{"formula": "Pb3 S1 Se1 Te1", "sg": "P3m1", "xc": "DFT (PBEsol)", "lowest optical phonon frequency at Γ (imaginary shown as negative) [cm⁻¹]": 43.75}
{"formula": "Ge3 O8 Pb5", "sg": "Cm", "xc": "MACE-MPA-0 (machine-learned potential)", "lowest optical phonon frequency at Γ (imaginary shown as negative) [cm⁻¹]": -235.5}
{"formula": "Ca3 O7 W2", "sg": "I4/mmm", "xc": "DFT (PBEsol)", "lowest optical phonon frequency at Γ (imaginary shown as negative) [cm⁻¹]": -73.88}
{"formula": "Cu4 In1 Sb1 Sn2", "sg": "I4/mmm", "xc": "PET-OMat-S (machine-learned potential)", "lowest optical phonon frequency at Γ (imaginary shown as negative) [cm⁻¹]": -69.83}
{"formula": "Co3 Ni1 Zr2", "sg": "R-3m", "xc": "SevenNet-l3i5 (machine-learned potential)", "lowest optical phonon frequency at Γ (imaginary shown as negative) [cm⁻¹]": 107.9}
{"formula": "C1 O1 Te1", "sg": "R3m", "case": "at 1 gigapascals", "xc": "rVV10", "lowest optical phonon frequency at Γ (imaginary shown as negative) [cm⁻¹]": 96.62}
{"formula": "Cu2Co2In3Sn", "sg": "Pmm2", "xc": "MACE-MPA-0 (machine-learned potential)", "lowest optical phonon frequency at Γ (imaginary shown as negative) [cm⁻¹]": 48.90}
{"formula": "MoRuCoAl", "sg": "Pmmm", "xc": "PET-OMat-S (machine-learned potential)", "lowest optical phonon frequency at Γ (imaginary shown as negative) [cm⁻¹]": 82.79}
{"formula": "B2 Fe2 Mg1", "sg": "I4/mmm", "xc": "HSE06 hybrid DFT", "remark": "not the ground state; doubtful", "lowest optical phonon frequency at Γ (imaginary shown as negative) [cm⁻¹]": -132.1}
{"formula": "MgSc2Fe", "sg": "P4/mmm", "case": "+2% biaxial strain in the (001) plane", "xc": "r2SCAN meta-GGA", "lowest optical phonon frequency at Γ (imaginary shown as negative) [cm⁻¹]": 136.6}
{"formula": "C6H14O5", "sg": "C2", "xc": "r2SCAN+D3(BJ)", "lowest optical phonon frequency at Γ (imaginary shown as negative) [cm⁻¹]": 77.32}
{"formula": "Ti2 W1 Zr1", "sg": "P4/mmm", "xc": "PET-MAD-S 1.6 (machine-learned potential)", "lowest optical phonon frequency at Γ (imaginary shown as negative) [cm⁻¹]": 100.7}
{"formula": "Si1 Ta1 V1", "sg": "P-62m", "xc": "PET-OMat-S (machine-learned potential)", "lowest optical phonon frequency at Γ (imaginary shown as negative) [cm⁻¹]": 94.56}
{"formula": "Cd1 Cu3 O4", "sg": "Pm-3n", "xc": "SevenNet-l3i5 (machine-learned potential)", "lowest optical phonon frequency at Γ (imaginary shown as negative) [cm⁻¹]": 111.2}
{"formula": "Ag2CuSiO4", "sg": "I-4", "xc": "SevenNet-0 (machine-learned potential)", "lowest optical phonon frequency at Γ (imaginary shown as negative) [cm⁻¹]": 29.17}
{"formula": "Li3PSe4", "sg": "I-42m", "xc": "vdW-DF3-opt1", "lowest optical phonon frequency at Γ (imaginary shown as negative) [cm⁻¹]": 46.94}
{"formula": "Cd1 Hg1 S1 Te1", "sg": "R3m", "case": "biaxially strained by +1% in the (0001) plane", "xc": "Stillinger-Weber (force field)", "lowest optical phonon frequency at Γ (imaginary shown as negative) [cm⁻¹]": 55.59}
{"formula": "SrH4O2Br2", "sg": "C2/m", "xc": "SG4", "lowest optical phonon frequency at Γ (imaginary shown as negative) [cm⁻¹]": 29.89}
{"formula": "Ge", "sg": "C2/m", "xc": "DFT (PBEsol)", "lowest optical phonon frequency at Γ (imaginary shown as negative) [cm⁻¹]": 45.27}
{"formula": "Fe1 Ni3 Si2", "sg": "P-6m2", "xc": "MACE-MPA-0 (machine-learned potential)", "lowest optical phonon frequency at Γ (imaginary shown as negative) [cm⁻¹]": -44.38}
{"formula": "C2 Si2 Ta3 Ti1", "sg": "P3m1", "xc": "HSEsol", "lowest optical phonon frequency at Γ (imaginary shown as negative) [cm⁻¹]": 87.68}
{"formula": "Al5 Au1 Mo1 Ti1", "sg": "Pmm2", "xc": "PET-MAD-S 1.6 (machine-learned potential)", "lowest optical phonon frequency at Γ (imaginary shown as negative) [cm⁻¹]": 84.33}
{"formula": "Cd3 Hg3 S2 Se4", "sg": "P3m1", "xc": "SevenNet-0 (machine-learned potential)", "lowest optical phonon frequency at Γ (imaginary shown as negative) [cm⁻¹]": 15.92}
{"formula": "La4 O3", "sg": "I4/mmm", "xc": "MACE-MPA-0 (machine-learned potential)", "lowest optical phonon frequency at Γ (imaginary shown as negative) [cm⁻¹]": 89.17}
{"formula": "N5 Sn4", "sg": "C2/m", "xc": "MACE-MPA-0 (machine-learned potential)", "lowest optical phonon frequency at Γ (imaginary shown as negative) [cm⁻¹]": 76.61}
{"formula": "Br6 C18", "sg": "Fdd2", "case": "at 3 gigapascals", "xc": "rVV10", "lowest optical phonon frequency at Γ (imaginary shown as negative) [cm⁻¹]": 21.64}
{"formula": "Al1 Co2 Hf1", "sg": "P4/mmm", "xc": "MACE-MPA-0 (machine-learned potential)", "lowest optical phonon frequency at Γ (imaginary shown as negative) [cm⁻¹]": 91.84}
{"formula": "Cl4 Cs3 Rb1", "sg": "Im-3m", "xc": "DFT (PBEsol)", "lowest optical phonon frequency at Γ (imaginary shown as negative) [cm⁻¹]": 31.53, "mean high-frequency relative permittivity": 2.916, "static refractive index n(0) averaged over directions": 1.708, "signed birefringence (n_ε − n_ω)": 0.000}
{"formula": "Br8 C10", "sg": "P2_1/c", "xc": "r2SCAN+D3(BJ)", "lowest optical phonon frequency at Γ (imaginary shown as negative) [cm⁻¹]": 17.60}
{"formula": "Pt2 Sn1 Sr5", "sg": "I4/mcm", "xc": "SevenNet-l3i5 (machine-learned potential)", "lowest optical phonon frequency at Γ (imaginary shown as negative) [cm⁻¹]": 36.26}
{"formula": "As1 Sb1 Sc2", "sg": "R-3m", "xc": "PET-OMAD-S (machine-learned potential)", "lowest optical phonon frequency at Γ (imaginary shown as negative) [cm⁻¹]": 140.5}
{"formula": "Co3Pd8", "sg": "C2/m", "xc": "SevenNet-l3i5 (machine-learned potential)", "lowest optical phonon frequency at Γ (imaginary shown as negative) [cm⁻¹]": 69.65}